DFT results

Calculations on a Si atom (bonded to 4 I) of intact adsorbed SiI4 on clean (110)-oriented NiAl surface (adsorbate coverage of 1.08 per nm²) with r²SCAN on r²SCAN+rVV10 geometries (remark: at best metastable, as a reacted form is lower) yield a Bader charge of Si (ground state) of 1.58 e.